[LDA on r2SCAN+rVV10 geometries] free-standing ZrO2 slab (parent phase: tetragonal P42/nmc, orientation: (001), cation layers: 5), indexed on a 3.6 × 3.6 × 5.2 Å cell, bare (remark: not checked against measurements): γ_surf (mean of both faces) = 1.7 J/m^2, relative energy with the bulk monoclinic (P21/c) phase set to zero = 590.0 meV per cation, bulk energy of the parent phase with respect to monoclinic P21/c bulk = 54.7 meV per cation, magnitude of the vacuum-level offset between the two faces = 0.01 eV
[r2SCAN on r2SCAN+rVV10 geometries] free-standing Hf0.5Zr0.5O2 slab (parent phase: tetragonal P42/nmc, orientation: (110), cation layers: 6), indexed on a 3.6 × 3.6 × 5.2 Å cell, Hf and Zr in alternate planes, at +3% biaxial strain, bare, held to its symmetry (remark: not checked against measurements; keeps its phase only while its symmetry is held): γ_surf (mean of both faces, relative to the equally strained crystal) = 2.1 J/m^2, energy relative to the unstrained bulk monoclinic (P21/c) phase = 782.5 meV per cation, magnitude of the vacuum-level offset between the two faces = 0.00 eV
[r2SCAN+rVV10] substrate-free HfO2 film 6 cation layers thick, cut parallel to the (010) plane of the monoclinic P21/c crystal, with 1 × (3 O replaced by 2 N) on each face per 26 Å² cell (remark: not checked against measurements): γ_surf (mean of both faces, relative to the crystal and free NH3 and H2O at 0 K) = 5.6 J/m^2, formation energy relative to bulk monoclinic P21/c and gas-phase NH3 and H2O at 0 K = 1541.8 meV per cation, energy of the substituted film plus released H2O minus that of the bare film plus consumed NH3, per 3 O replaced by 2 N = 6.297 eV, magnitude of the vacuum-level offset between the two faces = 0.00 eV, ionisation potential shift relative to the clean slab (measured from the bulk valence band maximum, averaged over the two faces) = 0.00 eV